Calculated properties

| crystal | system | functional | remark | log10 of the net rate per site in s⁻¹, ignoring competing reactions (150 °C) | log10 of the net rate per site in s⁻¹, ignoring competing reactions (250 °C) | log10 of the net rate per site in s⁻¹, ignoring competing reactions (350 °C) |
|---|---|---|---|---|---|---|
| a-SiO2 slab with 4.1 surface OH per nm² | reaction O-[C4H12NSi]* + Hf(OiPr)4 → O-Hf(OiPr)3* + [C4H12NSi]OiPr (Hf(OiPr)4 = tetraisopropoxohafnium) at a full inhibitor layer of bis(dimethylamino)dimethylsilane (bound by SiMe2(NMe2)2 + H* → SiC4H12N* + C2H7N; 2.1 per nm²), less one molecule per cell,, supercell area 1.45 nm², p_gas = 10 Pa | transition-state theory on r²SCAN+rVV10 | not checked against measurements; an unconfirmed saddle; crowded by its periodic images; one patch of a glass that a learned potential made; the reference layer relaxed to a lower form; the slab has a lower form; with estimated vibrations | -9.8 | -8.8 | -8.1 |